1. reduced-density amorphous InGaZnO4 (ρ = 5.24 g cm⁻³), O atom (neighbours Zn at 1.88 Å (which has 4 O), Zn at 2.01 Å (4 O), Zn at 2.09 Å (4 O), In at 2.20 Å (5 O)), no defects, quench #3, broadening = 1 eV, energy calibrated to expt. ZnO peak: r2SCAN with a full core hole (remark: not checked against measurements; a learned potential made the glass) σ_peak of the O K-edge absorption (single peak) 1.08 Mb